wurtzite gallium mononitride (P6<sub>3</sub>mc), vacant gallium site (VGa), charge -1, spin 1, about Cs symmetry, nucleus: Ga with 4 N at 1.86 to 1.99 Å, 3.32 Å from the atom with the most spin, mean of 2 alike | PBEsol on HSE06 geometries (remark: the isotropic part lacks core polarization) | A<sub>iso</sub>(⁶⁹Ga): -10.5 MHz | anisotropic part (A∥ − a<sub>iso</sub>)/2 of the ⁶⁹Ga hyperfine interaction: -0.43 MHz